Calculated properties

Within HSE06 ΔSCF on r²SCAN+rVV10 geometries, an F atom (in BF2; bonded to B) of reacted BF3 (split into BF2 (on Hf and O) and F (on Hf)) on clean (001)-oriented monoclinic HfO₂ surface (adsorbed at an areal density of 0.95/nm²) (remark: not checked against measurements; the surface is metastable, as it has a lower form; other products may be lower) is found to have a F 1s BE shift (reference: F attached to B in BF₃ vapor) of -3.59 eV. wurtzite GaN alloyed with Sr and Zr at 8.33% and 8.33% of the cation sites, respectively (relaxed lattice parameters and positions (zero stress), one Ga₄₀Sr₄Zr₄N₄₈ SQS, no configurational averaging) was studied in r²SCAN (remark: not checked against measurements), where its static dielectric constant perpendicular to c at fixed strain equals 11.09 and its static dielectric constant along c at fixed strain equals 13.01.